First-principles data

HSE06+D3(BJ) run on C5H5Br5 (space group P21/c) finished: calculated band gap = 4.9 eV
SevenNet-l3i5 (machine-learned potential) run on Ni5GaSi (space group P4/mmm) (remark: without LO-TO splitting) finished: top optical phonon = 375 cm⁻¹
r2SCAN run on InGa2BP4 (space group Pm) finished: volume = 19 Å³ per atom
HSE06 run on CoPd2 (space group Cmcm), ↑↓↑↓ spin order finished: net moment = 0.0 μB per atom